Simulation summary

Al3Sc in Pm-3m, randomly located hydrogen interstitial defects (H_i), 2.9 for every 100 sites of the host lattice, starting from the site picked by a density functional theory search
functional: r²SCAN on PBEsol geometries
remark: the interstitials may not be on their most stable site
N(E_F): 0.30 states/(eV atom)

W in Im-3m, unsupported nanowire of diameter 0.76 nm with its axis along [100], made, 9-atom repeat unit
functional: PBEsol + non-self-consistent spin-orbit coupling on rescaled r²SCAN geometries
N(E_F): 1.32 states/(eV atom)

Rh in Fm-3m, free-standing 1.35 nm thick (110) film, 10 atomic layers
functional: RPBE on rescaled r²SCAN geometries
remark: functionals differ widely on its moments
N(E_F): 1.56 states/(eV atom)

CoSi in P2_13, unsupported (100) film with a thickness of 1.1 nm, made, thickness 20 atomic layers, two mixed Co/Si surfaces, each cut 0.87 Å above the underlying Co/Si layer
functional: PBEsol + non-self-consistent spin-orbit coupling on rescaled r²SCAN geometries
remark: functionals differ widely on its moments
N(E_F): 0.648 states/(eV atom)